Formula; Symmetry; System; Functional; Remark; Result
adsorption system of ClF3 on hydroxylated TiO2(001) (anatase), 4.7 terminal OH nm^-2; -; adsorbed as the whole molecule, 0.78 per square nanometre; r2SCAN+rVV10; "partly dissociated, with a bond stretched by over 18%; the real surface's reconstruction is left out"; "d_min(F_ads-Ti_surf) 1.92 Å; d_min(Cl_ads-O_surf) 1.77 Å; largest change in Cl–F bond distance upon adsorption 0.460 Å"
gaseous BH2(OtBu); -; name: (tert-butoxy)borane; PBE0-D3(BJ)//ωB97X-D3(BJ); not checked against measurements; "vertical IE 10.19 eV; adiabatic ionisation potential (AIP) 9.52 eV"
the gas-phase dissociative electron attachment e⁻ + In(NMe2)2 → In(NMe2)⁻ + NMe2; -; -; ωB97M-V//ωB97X-D3(BJ); not checked against measurements; 0 K thermochemical limit for the reaction 0.47 eV
gas-phase dissociative ionization e⁻ + IrCp(CO)2 → IrCp(CO) + CO⁺ + 2 e⁻; -; -; r2SCAN-D4//ωB97X-D3(BJ); "not checked against measurements; a ground state's spin is unsure"; 0 K thermochemical limit for the reaction 16.96 eV
HF-adsorbed hydroxylated β-Ga2O3(010) (1.5 HF/nm² on a surface with 5.8 terminal and 5.8 bridging OH/nm²); -; surface unit cell of 1.37 nm²; r2SCAN+rVV10; from a provisional projection; "mean ICOHP of the intact Ga–O back bonds before modification, for surface Ga bonded to 1 F of the added atoms -4.88 eV; post-modification mean ICOHP of surviving back bonds to O at surface Ga bonded to 1 added F -4.48 eV"
S substituting for Cu at the metastable form of the coincidence interface of Al-terminated θ-CuAl2(001) with N-terminated WC-type TaN(0001); -; interfacial solute density of one atom per 1.08 nm², 3:15 surface cells in coincidence at 15°, TaN side strained by 0.1% and -3.7%; DFT (PBEsol); "not checked against measurements; an idealized interface, with no sites tried inside the TaN; the clean interface may be only metastable; a lower structure may exist; the solute relaxes over 1 Å off that site"; E_seg at the most stable segregation site, relative to a substitutional site in bulk CuAl2 (negative if bound) -1.86 eV
gas-phase reaction Al(dmap)(CH3)2 → Al(CH3N(CH2)CH2CH(CH3)O)(CH3) + CH4; -; dmap: 1-dimethylamino-2-propoxide; rev-vdW-DF2//PBE0-D3(BJ); not checked against measurements; reaction enthalpy at 298 K 91.1 kJ/mol
pair of neutral V and Sb atoms in vacuum; -; lowest-energy spin-unrestricted solution found; scalar-relativistic ωB97M-V; unlike r2SCAN's; number of spin-up minus spin-down electrons with the atoms 1.4 Å apart 2
IGZO (InGaZnO4); P2/m; Se_O, Ga and Zn ordered in rows, charge +1, spin 1/2, on the O site with 2 Ga and 2 Zn at a mean 2.03 Å, about Cs symmetry, nucleus: Ga with 3 O at 1.81 to 1.88 Å and 1 Se at 2.33 Å, 2.33 Å from the atom with the most spin, mean of 2 alike; r2SCAN on HSE06 geometries; "this charge is never the stable one; the isotropic part lacks core polarization; in a test radical the isotropic part was over 25% off the all-electron value"; "Fermi contact term for ⁶⁹Ga -37.0 MHz; ⁶⁹Ga anisotropic hyperfine parameter b (A∥ = a + 2b) -1.38 MHz"
scandium trialuminide (Al3Sc); Pm-3m; vacancy-mediated magnesium diffusion, at an Al lattice site with a paired Al vacancy, rich limits bounded by the pure elements or by spontaneously forming vacancies, no competing compounds included; optB86b-vdW on r2SCAN geometries; "the same calculation in r2SCAN missed its lab check; diffusion in real samples may be far faster"; "activation energy for diffusion including vacancy formation in the aluminum-rich limit 2.44 eV; activation energy for diffusion including vacancy formation in the scandium-rich limit 1.80 eV"
the reaction RuCl(CO)3* → RuCl(CO)2* + CO* on Al-terminated RuAl(100); -; -; rev-vdW-DF2; this method puts whole depositions too far uphill; reaction energy with each species adsorbed separately 0.01 eV
cyclo[CH2CH2CH2CHCH] adsorbed on Ru(10-11); -; -; r2SCAN+rVV10//rev-vdW-DF2; the same calculation in rev-vdW-DF2 missed its lab check on binding energies; "ΔG_ads (harmonic approximation, 200 °C, 10 Pa) -0.80 eV; ΔG_ads (harmonic approximation, 300 °C, 10 Pa) -0.53 eV; ΔG_ads (harmonic approximation, 400 °C, 10 Pa) -0.25 eV"